At the r2SCAN+rVV10 level, KHg2(SO3)Cl3 in Cmc21 shows a mean Bader charge (K) of 0.90 e, a mean Bader charge (Hg) of 0.82 e, a mean Bader charge (S) of 3.13 e, a mean Bader charge (Cl) of -0.50 e and a mean Bader charge (O) of -1.39 e.

At the r2SCAN level, hexagonal Ba7SiO4(BO3)3Br in P63mc shows a distance to the next valence band of 0.00 eV.

According to r2SCAN+rVV10, monoclinic CoBi3 in P21/c has a volume of 26.3 Å³ per atom.

According to r2SCAN, monoclinic Ba3AgSi2O8 in C2/m (remark: elastically unstable) has an elastic constant (C46) of 56.0 GPa.